Computed values

Crystal  Symmetry  Case  Theory  Result
tetragonal Ba₄SnTe₅  I4  -  r2SCAN+rVV10  phonon contribution to the Helmholtz free energy (T = 50 K) 13 meV/atom; phonon contribution to the Helmholtz free energy (T = 100 K) 3 meV/atom; phonon contribution to the Helmholtz free energy (T = 200 K) -32 meV/atom; phonon contribution to the Helmholtz free energy (T = 298 K) -79 meV/atom; phonon contribution to the Helmholtz free energy (T = 600 K) -268 meV/atom; phonon contribution to the Helmholtz free energy (T = 1000 K) -580 meV/atom
Ba2CePtO6  Fm-3m  at 600 K  DFT-r2SCAN  phonon frequency below which 50% of the heat is carried 76 1/cm; phonon frequency below which 90% of the heat is carried 276 1/cm